Simulation summary

Q: What does PBEsol give for Ba2SrO3 (#71)?
A: The bulk modulus is 81 GPa.

Task: estimate the r2SCAN result for BeZnSnPbAs4 (I-4).
Answer: frequency of the highest optical mode at Γ in the computed cell 505.6 cm^-1 and ΔE_mix vs. I-4 BeZnSn2As4 and I-4 BeZnPb2As4 -2.457 meV/atom

Task: estimate the PBEsol result for InAl2PAs2 (#119) (-2% uniaxial deformation along [110]) (remark: without LO-TO splitting).
Answer: ω_max(Γ) 401 cm^-1

Task: estimate the HSE06 result for rock-salt PbSe (Fm-3m) (-3.6% uniaxial strain along [111], other dimensions held).
Answer: theoretical minimum vertical band gap 0.620 eV, energy difference ΔE with respect to the unstrained lattice 9.280 meV/atom and uniaxial stress σ (positive in tension) -2.847 GPa
As measured, unstrained PbSe (rocksalt, Fm-3m) has a smallest direct gap of 0.29 eV (300 K).

Task: estimate the PET-OMat-S (machine-learned potential) result for MgYZn2Al (#119).
Answer: modulus of rigidity (Hill average) 18.66 GPa, Young's modulus E in the Hill approximation 51.05 GPa, second-order elastic constant C11 70.79 GPa, second-order elastic constant C12 67.47 GPa, second-order elastic constant C13 51.62 GPa and second-order elastic constant C33 96.53 GPa

Q: What does HSE06 give for Fe2Bi2O7 (#12) (remark: doubtful)?
A: The mean atomic volume is 14.4 Å³ per atom.

Q: What does PET-OMat-S (machine-learned potential) give for ordered W0.5Mo0.5Ge2 (#12)?
A: The heat of formation is -0.03 eV/atom.

Task: estimate the r2SCAN result for Ni2AgIn (P4/mmm).
Answer: theoretical bandgap energy 0.00 eV

Q: What does r2SCAN give for NaFeO6Br (#149)?
A: The harmonic average of the effective mass of holes over crystal directions is 1.446 mₑ and the maximum site-projected spin moment is 1.739 Bohr magnetons.

Q: What does HSE06 give for LaPtCuGa (#160)?
A: The theoretical bandgap energy is 0.00 eV.

Task: estimate the LDA result for ScIn2YN4 (C2/m) (remark: doubtful: it includes the strain energy of another functional's geometry).
Answer: heat of formation -1.06 eV/atom

Task: estimate the r2SCAN-L result for Mg2Y3In (#164).
Answer: density of states within about 0.2 eV of the Fermi energy 0.872 states/eV per atom

Task: estimate the PET-MAD-S 1.6 (machine-learned potential) result for Y2Ag5PtP2 (#42).
Answer: mean atomic volume 19.4 Å³ per atom

Task: estimate the LC-ωPBE result for BaSrBiVO6 (R3) (remark: without LO-TO splitting).
Answer: ω_max(Γ) 876 cm^-1

Q: What does r2SCAN0 give for Al3BP4 (P-4m2)?
A: The theoretical bandgap energy is 2.55 eV.

Task: estimate the PBEsol result for La2Al2Se3S (Pm) (remark: doubtful).
Answer: direction-averaged optical dielectric constant 14.05 and directionally averaged long-wavelength refractive index 3.749